Computed values

Formula	Case	Functional	Remark	Minimum Ru–Ru bond length [Å]	Maximum Ru–Ru bond length [Å]	Length of the Ru-Se bond to the adsorbed species [Å]
pristine Ru(0001)	surface Ru atom (bonded to 9 Ru, and to Se of the adsorbate; level with the adsorbate-free surface's top heavy atom) beside intact adsorbed H2Se, at a coverage of 0.99/nm²	r2SCAN+rVV10	at best metastable, as a reacted form is lower	2.62	2.73	2.49